Crystal & Symmetry & System & Functional & Remark & Result \\
\hline
α-quartz SiO$_2$ & P3$_2$21 & C–Al defect pair (C$_{Si}$–Al$_{Si}$), charge -1, C1 symmetry, local vibrational mode: the highest of 5, mainly a stretch of O-C & r²SCAN & its lab check passed, but had no case like this; may lie within the host's longitudinal optical band & harmonic wavenumber 1268 cm^-1; harmonic vibrational wavenumber after ¹²C → ¹³C isotopic substitution of the defect's C 1250 cm^-1; harmonic wavenumber after ¹⁶O → ¹⁸O isotopic substitution of one oxygen atom 1.32 Å from the defect's carbon 1249 cm^-1 \\
diamond cubic Si & - & O–Se defect pair (O$_{i}$–Se$_{Si}$), charge 0, Cs symmetry, local vibrational mode: the highest of 2, an asymmetric Si-O-Si stretch & RPBE at r2SCAN's lattice & - & harmonic wavenumber for a supercell of 64 lattice sites with single-k-point sampling 1060 cm^-1 \\